Calculated properties

Q: What does PBE give for ordered Mg0.5Cd0.5Se (space group R3m) (ε_biax = -0.5% in the (10-10) plane)?
A: The lattice constant c is 20.96 Å, the density is 4.343 g/cm³, the mean distance to the nearest neighbour is 2.614 Å, the shortest distance from Se to its first shell of neighbours is 2.591 Å, the longest distance from Se to its first shell of neighbours is 2.673 Å and the strain normal to the (10-10) plane is 0.499 %.

Task: estimate the PBE result for Na3AsP2H18 (space group P-3m1) (ε_biax = +1.5% in the (10-10) plane).
Answer: lattice constant c 6.180 Å, density 1.641 g/cm³, mean distance to the nearest neighbour 1.656 Å, shortest distance from As to its first shell of neighbours 1.634 Å and longest distance from As to its first shell of neighbours 1.634 Å

Task: estimate the PBE result for TaNb2Ru3 (space group P4/mmm) (ε_biax = -2.4% in the (100) plane).
Answer: lattice constant c 10.01 Å, density 11.80 g/cm³, mean distance to the nearest neighbour 2.713 Å, shortest distance from Ta to its first shell of neighbours 2.690 Å, longest distance from Ta to its first shell of neighbours 2.690 Å and strain normal to the (100) plane 2.998 %

Task: estimate the PBE result for La4Zr3O12 (space group R-3) (ε_biax = -0.8% in the (10-10) plane).
Answer: lattice constant c 26.73 Å, density 6.417 g/cm³, mean distance to the nearest neighbour 2.152 Å, shortest distance from O to its first shell of neighbours 2.058 Å, longest distance from O to its first shell of neighbours 2.437 Å and strain normal to the (10-10) plane 0.605 %